Calculated properties

We ran transition-state theory on r2SCAN+rVV10 on the reaction Ta(NMe2)5 → Ta(NMe2)4* + NMe2* (Ta(NMe2)5 = pentakis(dimethylamido)tantalum) at a full inhibitor layer of butanethiol (bound by BuSH → C4H9* + S* + ½ H2; 2.7 per nm²) on bare (110) face of tungsten (surface cell area 1.48 nm², p = 10 Pa) (remark: not checked against measurements; an unconfirmed saddle; the inhibitors move aside, over an unknown barrier; with estimated vibrations) and found that its Arrhenius activation energy for reaction from the adsorbed state (250 °C) is 2.06 eV, its lg(A/s⁻¹) for the forward reaction of the adsorbed reactant, T = 250 °C is 9.6, its decadic logarithm of the rate coefficient in s⁻¹ for reaction out of the adsorbed state at 250 °C is -10.3 and its log10 of the gross forward rate per site in s⁻¹ at 250 °C, not corrected for the reverse reaction is -17.7.

When an O atom (bonded to 3 In; 3.88 Å from the defect) at interstitial H (charge -1; as H on metal; nearest metals In at 1.9 Å, In at 1.9 Å, Zn at 2.8 Å, Zn at 2.9 Å and In at 3.1 Å) in amorphous In-Zn oxide (In:Zn = 5:1) is calculated with r2SCAN (remark: not checked against measurements; a learned potential made the glass; usually not the lowest form at this charge; includes a lasting rearrangement of the glass; without the cell's charged background, about 0.2 eV higher per unit of positive charge; with the core hole its sign may differ), the initial-state O 1s core-level binding energy shift relative to the O average in the defect-free film is -0.38 eV and the O 1s BE shift (initial state only, same atom, defective minus pristine) is -0.03 eV.

When a Zn atom (neighbours O at 1.93, 1.99, 2.02 and 2.03 Å; nearest metal Zn at 3.03 Å; 2.16 Å from the defect) at an O vacancy (charge +2; the missing O was bonded to 2 Ga and 2 Zn; nearest metals Ga at 2.1 Å, Zn at 2.2 Å, Zn at 2.3 Å, Ga at 2.3 Å and In at 3.4 Å) in non-crystalline InGaZnO4 formed by cooling at 3 kelvin per picosecond is calculated with r2SCAN (remark: such values missed their lab check; a learned potential made the glass), the ⁶⁷Zn C_Q is 23.6 MHz and the EFG tensor asymmetry is 0.33.

When Zn/V co-substituted wurtzite AlN with cation-site fractions of 25% Zn and 12.5% V (cell relaxed to zero stress, single Al30Zn12V6N48 SQS, all units switched together via the layered hexagonal phase) is calculated with LDA (remark: not checked against measurements), the energy barrier for polarization reversal is 149.5 meV per formula unit and the energy difference between the reversed and initial states at fixed dopant positions is -3.6 meV per formula unit.

When a Zn atom (bonded to 5 O at 1.96 to 2.29 Å) in amorphous In-Ga-Zn oxide (In:Ga:Zn = 2:1:2) (defect-free, quenched sample 1) is calculated with r2SCAN (remark: such values missed their lab check; a learned potential made the glass), the ⁶⁷Zn C_Q is -25.5 MHz and the EFG tensor asymmetry is 0.57.

We ran RPA@PBEsol//r2SCAN+rVV10 on SiMe3Cl adsorbed on bare monoclinic ZrO2(-111) (coverage 0.75 × 10¹⁴ cm⁻², molecular state) (remark: not checked against measurements; at best metastable, as a reacted form is lower in r2SCAN+rVV10) and found that its electronic adsorption energy ΔE_ads, exothermic negative is -0.65 eV.

When an osmium-on-silicon substitution in beta-silicon nitride (total magnetic moment 1 μB for q = -1 and 0 μB for q = -2, metastable configuration at q = -1) is calculated with DD-r2SCAN (remark: one charge is never the lowest (negative U); the spin is unsure; such values missed their lab check), the emission bandwidth at 0 K for electron capture by a center of charge -1 is 0.51 eV and the PL FWHM (0 K, hole capture, initial charge -2) is 0.49 eV.

We ran LAK + Boltzmann transport with a constant relaxation time on Td-niobium iridium tetratelluride (space group #31) (crystal structure from r²SCAN, cell edges a, b, c in order of increasing length) (remark: the same calculation in r2SCAN missed its lab check on Hall coefficients for a constant mean free path; without dispersion, so weakly bound layers or chains may lie too far apart; its Fermi surface is small, so slight doping could change this greatly; so anisotropic that a polycrystal's value can lie far from the mean) and found that its ordinary low-field Hall coefficient R_H for B ∥ a at 295 K (negative for electrons) is 421 ×10⁻¹⁰ m³/C, its weak-field ordinary Hall coefficient at 295 K with the magnetic field along the b axis is 124 ×10⁻¹⁰ m³/C, its low-field ordinary Hall coefficient R_H at 295 K for B ∥ c is -181 ×10⁻¹⁰ m³/C and its ordinary Hall coefficient R_0 in the weak-field limit at 295 K, averaged over directions (negative for electron-like carriers) is 121 ×10⁻¹⁰ m³/C.

When the band of the O-H stretch of weakly hydrogen-bonded OH bonded to three In (the lower in wavenumber of 2 such; one mode per cell) at the reacting site after the step O-H* + HfCl4 → O-HfCl3* + HCl on bixbyite In2O3(111) hydroxylated to 3.4 bridging OH groups per nm² (in-plane cell area of 1.8 nm²) is calculated with PBEsol (remark: such values missed their lab check in r2SCAN+rVV10; the product may have lower forms), the harmonic wavenumber is 3307 cm-1.

We ran r2SCAN on HfO2:Sc (6.25 cat%) in the monoclinic P21/c phase with compensating V_O on 1.56% of sites (on a (111) polar-phase template at -1% epitaxial strain, in its own energetically favored orientation, one Hf30Sc2O63 quasirandom configuration) (remark: not checked against measurements; the monoclinic phase is strongly distorted) and found that its shortest cell edge in the pseudocubic setting is 5.048 angstrom, its middle pseudocubic lattice parameter is 5.161 angstrom and its maximum pseudocubic lattice parameter is 5.367 angstrom.

When α-PbO2-type TiO2 with 2 Al for Ti and 2 Sb for Ti in 8 formula units (lowest arrangement found, stress-free) is calculated with LDA (remark: the same calculation in r2SCAN+rVV10 missed its lab check; these methods wrongly put other TiO2 phases below rutile; the α-PbO2-type cell's phonons weren't tested), the energy with the rutile phase taken as zero is 29.5 meV per formula unit.

We ran LC-ωPBE-D3(BJ)/SMD//B3LYP-D4 on the breaking of the Ge-O bond in a cluster model of GeO2, Ge(OH)3-OGe(OH)3, on reaction with H2PO4⁻ in the aqueous phase (3 additional explicit H₂O, etchant at 1 mol L⁻¹, associative reaction path) (remark: this method missed its lab check) and found that its activation free energy at 25 °C (largest rise from the reactants or any earlier minimum) is 37.9 kJ mol⁻¹ and its log10 of the Eyring rate constant per bond (s⁻¹) at 25 °C and 1 M etchant is 6.2.

We ran PBEsol on rescaled r2SCAN geometries on a substrate-free layer, 1.46 nm thick, parallel to the (100) plane of cubic Al1 Pt1 (space group #198) (12-atomic-layer slab, Al/Pt termination on both sides, each cut 0.92 Å above the adjacent Al/Pt layer) (remark: not checked against measurements) and found that its excess energy with respect to bulk at 0 K is 0.204 eV atom⁻¹ and its excess energy normalized by the nominal surface area at 0 K is 1.66 J/m2.

We ran r2SCAN+rVV10 on F_Se defect in a free-standing 1T-PtSe2 monolayer (remark: a lower bound, as the guest's own compounds aren't counted; not checked against measurements) and found that its defect formation energy in the neutral charge state, Pt-rich limit, F2 gas as the F reservoir is -1.34 eV and its defect formation energy in the neutral charge state, Se-rich limit, F2 gas as the F reservoir is -0.81 eV.

We ran HSE06 ΔSCF on r2SCAN+rVV10 geometries on an N atom (bonded to H and 2 C) of gaseous diisopropylamine (HNiPr2) (single molecule in vacuum) and found that its nitrogen 1s ionisation energy referred to the vacuum level and calibrated against one measured line is 404.14 eV and its ΔE_B(N 1s) relative to N bound to 3 H in NH3(g) is -1.38 eV.

When SiClOC(CH3)(CHC(CH3)(O)) adsorbate on the Co/Si-terminated (100) surface of CoSi is calculated with rev-vdW-DF2 (remark: this method missed its lab check), the E_form relative to CH4, H2O, SiH4, HCl and H2 gases is 1.74 eV.